First-principles data

wurtzite cadmium sulfide in P63mc, #186, Sb at the S position (SbS) by DFT-HSE06 (remark: a further charge may be stable; not checked against measurements) → q_max (stable charge states) 3 e, lower limit of the stable charge states -1 e
3C-SiC in F-43m, Ca on Si's site by DFT-HSE06 (remark: a charge may not be stable; a further charge may be stable) → q_max (stable charge states) 1 e
tetragonal germanium dioxide, P at the Ge position (PGe) by DD-RSH-CAM (remark: a further charge may be stable; this method missed its lab check) → q_max (stable charge states) 1 e, lower limit of the stable charge states 0.00 e
zirconium silicate in I41/amd, #141, Cl at the O position (ClO) by r²SCAN with HSE06 band edges (remark: this method missed its lab check) → q_max (stable charge states) 1 e, lower limit of the stable charge states -1 e
monoclinic arsenic telluride, P at the Te position (PTe), at the 4i position with 3 As nearest neighbours at 2.80 Å on average by r²SCAN+rVV10 with HSE06 band edges (remark: this method missed its lab check) → q_max (stable charge states) 0.00 e, lower limit of the stable charge states -1 e
Ta3N5 in Cmcm, Cu on Ta's site, on the 8f site with 6 N neighbours at a mean 2.09 Å by DD-RSH-CAM (remark: this method missed its lab check) → q_max (stable charge states) 2 e, lower limit of the stable charge states -3 e
indium gallium zinc oxide in R3m, #160, Ir at the In position (IrIn) by DFT-HSE06 → q_max (stable charge states) 2 e, lower limit of the stable charge states 0.00 e
AlSb in F-43m, interstitial As by r²SCAN+rVV10 with HSE06 band edges (remark: a lower state may be missing) → q_max (stable charge states) 1 e, lower limit of the stable charge states -1 e
cubic ceria, Y at the Ce position (YCe) by DFT-HSE06 (remark: not checked against measurements) → q_max (stable charge states) 3 e, lower limit of the stable charge states -1 e
magnesium oxide in Fm-3m, #225, interstitial Ni (Ni(i)) by DFT-HSE06 (remark: a lower state may be missing; a further charge may be stable; a charge may not be stable; the carriers may be the host's own; this method missed its lab check) → q_max (stable charge states) 3 e
HZO in P21, #4, Mg at the Hf position (MgHf), chemically ordered alloy by DFT-HSE06 (remark: the carriers may be the host's own; a charge may not be stable) → q_max (stable charge states) 2 e
silicon-I, substitutional W (WSi) by DFT-HSE06 (remark: a charge may not be stable) → q_max (stable charge states) 0.00 e, lower limit of the stable charge states -1 e
alpha-silicon nitride, Re at the Si position (ReSi), Wyckoff position 6c, coordinated by 4 N at an average distance of 1.74 Å by DD-RSH-CAM (remark: a charge may not be stable; the carriers may be the host's own) → q_max (stable charge states) 3 e
anatase titanium dioxide in I41/amd, #141, N at the O position (NO) by r²SCAN with HSE06 band edges (remark: a further charge may be stable; this method missed its lab check) → q_max (stable charge states) 5 e, lower limit of the stable charge states -1 e
cristobalite-like germanium diselenide in I-42d, #122, Sn at the Ge position (SnGe) by DD-RSH-CAM → q_max (stable charge states) 0.00 e, lower limit of the stable charge states -2 e
cubic boron arsenide in F-43m, substitutional zinc impurity at the boron site by DFT-HSE06 (remark: a further charge may be stable; not checked against measurements) → q_max (stable charge states) 0.00 e, lower limit of the stable charge states -1 e
wurtzite InN in P63mc, As on N's site by DFT-HSE06 (remark: this method missed its lab check) → q_max (stable charge states) 1 e, lower limit of the stable charge states 0.00 e
zinc-blende GaAs in F-43m, interstitial Mg by r²SCAN with HSE06 band edges (remark: a lower state may be missing) → q_max (stable charge states) 2 e, lower limit of the stable charge states 0.00 e
W_S in free-standing monolayer 2H-MoS2 by dielectric-dependent range-separated hybrid r²SCAN → upper end of the range of stable charges 1 e, lower limit of the stable charge-state range -1 e
α-Al2O3 in R-3c, Pd on Al's site by DFT-HSE06 → q_max (stable charge states) 1 e, lower limit of the stable charge states -3 e
Si2ON2 in Cmc21, Zn on Si's site by DFT-HSE06 (remark: a charge may not be stable) → q_max (stable charge states) 2 e
cubic indium phosphide in F-43m, #216, vanadium at the In position by DD-RSH-CAM (remark: a charge may not be stable; this method missed its lab check) → q_max (stable charge states) 0.00 e, lower limit of the stable charge states -1 e
zinc-blende AlAs in F-43m, Ca on Al's site by r²SCAN with HSE06 band edges (remark: this method missed its lab check) → q_max (stable charge states) 1 e, lower limit of the stable charge states -1 e
YAG (YAG) in Ia-3d, #230, interstitial W (W(i)) by DD-RSH-CAM (remark: a lower state may be missing; a further charge may be stable; this method missed its lab check) → q_max (stable charge states) 6 e, lower limit of the stable charge states 0.00 e
ZnTe in F-43m, interstitial P by DFT-HSE06 (remark: a lower state may be missing; a further charge may be stable; this method missed its lab check) → q_max (stable charge states) 1 e, lower limit of the stable charge states -1 e
B-tantalum pentoxide, Ag at the Ta position (AgTa) by DFT-HSE06 (remark: a further charge may be stable; the carriers may be the host's own; a charge may not be stable) → q_max (stable charge states) 4 e
tetragonal barium titanate in P4mm, #99, P at the Ti position (PTi) by DD-RSH-CAM (remark: the perfect host is probably unstable at 0 K; this method missed its lab check) → q_max (stable charge states) 1 e, lower limit of the stable charge states 0.00 e
diamond-cubic germanium, interstitial Al (Al(i)) by DFT-HSE06 (remark: a lower state may be missing; this method missed its lab check) → q_max (stable charge states) 1 e, lower limit of the stable charge states 0.00 e
Al7GaN8 in Cm, #8, Ni at the Al position (NiAl), ordered alloy, Wyckoff position 2a, coordinated by 4 N at an average distance of 1.90 Å by DD-RSH-CAM (remark: this method missed its lab check) → q_max (stable charge states) 1 e, lower limit of the stable charge states -1 e
zinc-blende ZnSe in F-43m, Ge on Se's site by DFT-HSE06 → q_max (stable charge states) 2 e, lower limit of the stable charge states -2 e
tetragonal magnesium fluoride, Si at the Mg position (SiMg) by r²SCAN with HSE06 band edges (remark: a further charge may be stable) → q_max (stable charge states) 2 e, lower limit of the stable charge states 0.00 e
silicon carbodiimide nitride in Aea2, #41, Al at the C position (AlC) by DFT-HSE06 (remark: a further charge may be stable; not checked against measurements) → q_max (stable charge states) 3 e, lower limit of the stable charge states -1 e